Computed values

r²SCAN+rVV10 on rev-vdW-DF2 geometries gives an ordered monolayer of the phosphonic acid C6H7O3P (R-PO(OH)2 → RPO3H* + ½ H2, R = phenyl) on W(110) (clean surface) (remark: this kind of calculation missed its lab check; at one density or more, a ring has leant over, and binds through its carbons; at one density or more, a proton has passed between the heads, so the equation gives their average form) a grafting density σ with minimum energy per molecule (σ = 3.54, 4.04 or 4.72) of 4.04 molecules/nm².
r²SCAN+rVV10 on rev-vdW-DF2 geometries gives an ordered monolayer of the phosphonic acid C4H11O3P (R-PO(OH)2 → RPO3* + H2, R = butyl) on Ag(111) (clean surface) (remark: this kind of calculation missed its lab check) a grafting density σ with minimum energy per molecule (σ = 3.47, 3.97 or 4.63) of 3.47 molecules/nm².
rev-vdW-DF2 predicts that an ordered monolayer of the alcohol C8H18O (R-OH → RO* + H*, R = octyl, H* on a surface anion) on pristine (0001) surface of hexagonal La<sub>2</sub>O<sub>3</sub> (remark: this kind of calculation missed its lab check; at one density or more, includes a rearrangement of the surface) has a grafting density σ with minimum energy per molecule (σ = 2.99, 3.74 or 4.99) of 3.74 molecules/nm².
optB88-vdW on rev-vdW-DF2 geometries predicts that an ordered monolayer of the alcohol C18H38O (R-OH → RO* + ½ H2, R = octadecyl) on bare TiN(100) (remark: this kind of calculation missed its lab check) has a grafting density σ with minimum energy per molecule (σ = 3.2, 3.74 or 4.48) of 4.48 molecules/nm².